First-principles data

We ran HSE06@PBE on a nanosheet of SnSb2S2Te2 (-0.5% equibiaxial in-plane strain) and found that its calculated electronic band gap is 0.6 eV.

We ran HSE06@PBE on 8H-SiC (relaxed from P63mc polymorph 1) and found that its calculated electronic band gap is 2.7 eV. Experiment gives it a band gap of 2.86 eV (8H, indirect, exciton gap).